Crystal & Space group & System & Functional & Remark & Substitution energy [eV] \\
\hline
delafossite copper indium oxide & - & point defect $\mathrm{W_{Cu}}$, site fraction 1/7 & SOGGA & - & 2.52 \\
chalcopyrite CuBS$_2$ & - & point defect $\mathrm{Al_{B}}$, site fraction 1/10 & DFT-LDA & doubtful: it includes the strain energy of another functional's geometry & -1.22 \\
MnFe4Al3 & P4/mmm & Zn substituting for Al (8-fold site), 1 in 12 & MACE-MPA-0 (machine-learned potential) & - & 1.22 \\
Ru$_2$Al$_3$ intermetallic & I4/mmm & point defect $\mathrm{Mo_{Ru}}$, site fraction 1/10 & SevenNet-0 (machine-learned potential) & - & 0.88 \\
SnHgCu$_2$SSe$_3$ & Cm & point defect $\mathrm{Bi_{Se}}$ (site 1 of 2), site fraction 1/12 & hybrid DFT (HSE06) & doubtful: it includes the strain energy of another functional's geometry & 1.66 \\
δ′-Ti2N & I41/amd & Au substituting for Ti, 1 in 20 & optB88-vdW & doubtful: it includes the strain energy of another functional's geometry & 3.32 \\
D019 Ti3Sn & P63/mmc & Li substituting for Sn, 1 in 6 & r²SCAN+D3(BJ)+SOC & - & 2.63 \\
Zr$_4$GaSb (zirconium gallium antimonide) & P4/mcc & point defect $\mathrm{Hg_{Ga}}$, site fraction 1/4 & r²SCAN-L & doubtful: it includes the strain energy of another functional's geometry & 1.67 \\
calcium metagermanate wollastonite & - & point defect $\mathrm{Cu_{Ge}}$ (site 2 of 3), site fraction 1/6 & hybrid DFT (HSE06) & - & 7.03 \\
WCoPt2 & I4/mmm & Hf substituting for W, 1 in 9 & N12 & doubtful: it includes the strain energy of another functional's geometry & -2.63 \\
yttrium iodide (YI$_3$) & - & point defect $\mathrm{Hf_{Y}}$ in a sheet, site fraction 1/8 & DFT (PBEsol) & - & 2.87 \\
LaY$_3$Ga$_4$ intermetallic & P4/mmm & point defect $\mathrm{Pb_{Ga}}$, site fraction 1/16 & DFT-LDA & doubtful: it includes the strain energy of another functional's geometry & 0.33 \\
Al$_6$Ge$_5$ (aluminum germanide) & R-3c & point defect $\mathrm{As_{Ge}}$ (6-fold site), site fraction 1/30 & DFT (PBEsol) & - & 0.06 \\
V3Ni & Pm-3n & Sb substituting for Ni, 1 in 8 & DFT-LDA & doubtful: it includes the strain energy of another functional's geometry & 0.56 \\
Bi$_2$Ge$_3$O$_9$ & P6$_3$/m & point defect $\mathrm{Fe_{Ge}}$, site fraction 1/6 & DFT (r2SCAN) & doubtful: two programs disagree under PBEsol & 2.19 \\
H$_2$Cu$_3$O$_2$F$_4$ & P2$_1$/c & point defect $\mathrm{Cl_{O}}$, site fraction 1/8 & DFT (r2SCAN) & not the ground state & 2.06 \\